Calculated properties

We ran r²SCAN+rVV10 shifted to the HSE06 gap on monoclinic Cs4Pr6OsI13 [C2/m] and found that its static refractive index n(0) is 2.52, its ε∞ is 6.35, its refractive index at 589 nm is 2.47, its optical birefringence (λ → ∞) is 0.284, its birefringence at 589 nm is 0.109 and its energy at which direct absorption first reaches 1 per micrometre is 0.55 eV.
When monoclinic NaUCl6 [C2/m] is calculated with HSE06, the computed direct gap Eg^dir is 3.69 eV.